- GaAl6PAs6 [Imm2], neutral Al vacancy (site 3 of 6), 28-atom cell, from the pure elements: DFT-PBE defect formation energy 3.8 eV
- InAl2BP4 [P3m1], neutral Al vacancy (site 1 of 2), 32-atom cell, from the pure elements: DFT-PBE (remark: doubtful) defect formation energy 3.7 eV
- monoclinic ordered Si₀.₅Ge₂.₅N₄ [Pm, No. 6], neutral Si_Ge defect (site 4 of 5), 28-site supercell, all Δμ = 0 relative to the elemental phases: PET-MAD-S 1.6+D3(BJ) (machine-learned potential) defect formation energy -2.5 eV
- ordered SnSe₀.₅S₁.₅, neutral S_Se defect in a sheet, 36-site supercell, all Δμ = 0 relative to the elemental phases: DFT-PBEsol (remark: doubtful: it includes the strain energy of another functional's geometry) defect formation energy -0.1 eV
- orthorhombic Cd₂SnO₄ [Pbam, No. 55], neutral Sn_Cd defect, 28-site supercell, all Δμ = 0 relative to the elemental phases: vdW-DF-cx (remark: doubtful: it includes the strain energy of another functional's geometry) defect formation energy 0.3 eV
- monoclinic BaTiO₃ [Pm, No. 6], neutral V_Ba defect, 30-site supercell, all Δμ = 0 relative to the elemental phases: MACE-MPA-0 (machine-learned potential) defect formation energy 8.2 eV
- cubic Nb [Im3̄m, No. 229], neutral V_Nb defect, 32-site supercell, all Δμ = 0 relative to the elemental phases: DFT-PBE (remark: doubtful: it includes the strain energy of another functional's geometry) defect formation energy 2.2 eV; vs lab value: Nb (Im-3m): vacancy formation energy = 2.6 eV (monovacancy formation enthalpy, positron annihilation)
- hexagonal close-packed Re, neutral Hᵢ defect, 48-site supercell, all Δμ = 0 relative to the elemental phases: rev-vdW-DF2 (remark: doubtful: it includes the strain energy of another functional's geometry) defect formation energy 0.2 eV
- PdNb₂S₆, neutral V_Nb defect in a sheet, 27-site supercell, all Δμ = 0 relative to the elemental phases: PET-OMAD-S (machine-learned potential) defect formation energy 6.2 eV
- NiGa₂S₄, neutral V_Ga defect in a sheet, 28-site supercell, all Δμ = 0 relative to the elemental phases: DFT-r2SCAN defect formation energy 4.1 eV
- BAlSbAs [P1], neutral As-on-Sb antisite (next to 2 Al and 2 B), 48-atom cell, from the pure elements: DFT-PBEsol defect formation energy -0.6 eV
- fcc Ru, neutral Nᵢ defect, 27-site supercell, all Δμ = 0 relative to the elemental phases: revTPSS (remark: doubtful: it includes the strain energy of another functional's geometry) defect formation energy 0.2 eV
- tetragonal In₃P₂Sb [I4̄m2, No. 119], neutral V_In defect (next to 2 P and 2 Sb), 30-site supercell, all Δμ = 0 relative to the elemental phases: MACE-MPA-0 (machine-learned potential) defect formation energy 1.4 eV
- hexagonal ordered Ta₀.₈Nb₀.₂N [P6̄m2, No. 187], neutral Nb_Ta defect (site 2 of 2), 40-site supercell, all Δμ = 0 relative to the elemental phases: DFT-PBEsol defect formation energy -0.1 eV
- orthorhombic NiAl₅ [Cmmm, No. 65], neutral V_Al defect (site 1 of 3), aluminum-rich, 36 atoms/cell: DFT-PBE (remark: doubtful) defect formation energy 0.5 eV
- monoclinic ordered In₀.₂Ga₀.₈Sb [Cm, No. 8], neutral V_Ga defect (site 3 of 4), 30-site supercell, all Δμ = 0 relative to the elemental phases: SevenNet-0 (machine-learned potential) defect formation energy 1.3 eV
- InGaAl2O6 [R3], neutral Al vacancy (site 1 of 2), 40-atom cell, from the pure elements: DFT-PBEsol defect formation energy 12.1 eV
- zincblende GaP, neutral Pᵢ defect, gallium-rich, 32 atoms/cell: r²SCAN+D3(BJ) defect formation energy 5.5 eV
- Cd5HgTe6 [P3m1], neutral Te vacancy (site 1 of 6), 36-atom cell, from the pure elements: DFT (LDA) (remark: doubtful) defect formation energy 1.7 eV
- tetragonal SrAgNiAs₂ [I4̄m2, No. 119], neutral V_As defect, +2% biaxial (001) strain, 25-atom supercell, elemental reference states: DFT-PBEsol defect formation energy 0.5 eV
- hexagonal HfVN₂ [P6̄m2, No. 187], neutral Hᵢ defect, 32-site supercell, all Δμ = 0 relative to the elemental phases: DFT-r2SCAN defect formation energy 0.4 eV
- trigonal B₂NP [P3m1, No. 156], neutral N_P defect, 36-site supercell, all Δμ = 0 relative to the elemental phases: DFT (LDA) (remark: doubtful: it includes the strain energy of another functional's geometry) defect formation energy -2.6 eV
- monoclinic La₂O₃ [C2/m, No. 12], neutral V_La defect, (101̄0) biaxial strain ε = -2.4%, 30-atom cell, O-rich limit: DFT-r2SCAN defect formation energy 3.4 eV
- tetragonal Ca₃LaSi₈ [P4̄m2, No. 115], neutral V_Si defect (site 1 of 4), 24-site supercell, all Δμ = 0 relative to the elemental phases: MACE-MPA-0 (machine-learned potential) defect formation energy 0.3 eV
- tetragonal LaFeSi [P4/nmm, No. 129], neutral V_Fe defect, 24-site supercell, all Δμ = 0 relative to the elemental phases: DFT-PBEsol defect formation energy 1.5 eV
- Zr3Cu2Zn [Fd-3m], neutral Zn-on-Zr antisite, 24-atom cell, from the pure elements: DFT-PBE (remark: doubtful: it includes the strain energy of another functional's geometry) defect formation energy -0.1 eV
- wurtzite AlN [P63mc], neutral Li interstitial, 36-atom cell, Al-rich: optB88-vdW (remark: doubtful: it includes the strain energy of another functional's geometry) defect formation energy 4.3 eV
- trigonal ordered Mg₂Ge₀.₅Si₀.₅O₄ [P3m1, No. 156], neutral V_O defect (site 1 of 4), 28-site supercell, all Δμ = 0 relative to the elemental phases: DFT-r2SCAN defect formation energy 4.4 eV
- hexagonal MgS [P6₃mc, No. 186], neutral V_Mg defect (site 1 of 4), magnesium-rich, 48 atoms/cell: DFT-PBEsol defect formation energy 6.3 eV
- tetragonal ordered Al₀.₅Ga₀.₅P [P4̄m2, No. 115], neutral Ga_Al defect, 32-site supercell, all Δμ = 0 relative to the elemental phases: DFT-PBE defect formation energy 0.4 eV
- trigonal TiNi₂Al₃ [P3̄m1, No. 164], neutral V_Al defect (next to 6 Al and 6 Ni), 24-site supercell, all Δμ = 0 relative to the elemental phases: DFT-PBE defect formation energy 1.9 eV
- HfZrTaSe6, neutral Se vacancy (next to 2 Hf and 1 Ta) in a sheet, 27-atom cell, from the pure elements: DFT-r2SCAN defect formation energy 3.3 eV